MnV3(PO4)4 (Pm) by r2SCAN+U => conduction-band effective mass along b 4.0 m₀, electron effective mass along a 4.8 m₀, electron m* (∥ c) 33 m₀
KHF2 (R-3m) by r²SCAN => m_e* (∥ ab) 0.67 m₀, electron m* (∥ c) 0.65 m₀
CdRhNpO6 (P-31c) by r²SCAN => m_e* (∥ ab) 6.6 m₀, electron m* (∥ c) 20 m₀
Ba5Cd2As4O2 (C2/m) by r2SCAN+rVV10 => conduction-band effective mass along b 0.17 m₀, electron effective mass in a direction tilted 18 degrees from the a axis 0.74 m₀, electron effective mass m_e* at 18° from the (001) normal 3.1 m₀